First-principles data

ZrNi2 (Fd-3m), Ag substituting for Ni, 1 in 16 by PBEsol => lattice constant a 6.927 Å, mean distance from the doped site to its 6 nearest neighbours 2.521 Å, change in volume per atom 2.344 %
SnCuO₂ (#99), two-dimensional structure, thickness of 3 layers by revPBE+D3(BJ) (remark: doubtful) => work function 5.13 eV
stishovite (silica) (#136), (110)-oriented surface, 9.0 Å slab by PBE => electron affinity 4.16 eV; vs measured: SiO2 (amorphous): electron affinity 0.9 eV (300 K, approximate)
ReSTe (#186), two-dimensional structure, thickness of 3 layers by PBE+D3(BJ) => cleavage energy 0.71 J/m²
zinc chloride(010) (#33), 7.8 Å slab by PBEsol => mean distance to the nearest neighbour 2.201 Å, distance between the film's outermost nuclei 6.363 Å, shortest distance between two atoms 2.099 Å
In8Se5S3 (Cm) by PBE+D3(BJ) => volume 27.9 Å³ per atom
MgYGa(101̄0) (#189), 6.2 Å slab by PBEsol => work function 3.05 eV
PdPtSn8 (C222) by PBEsol => bulk modulus 71 GPa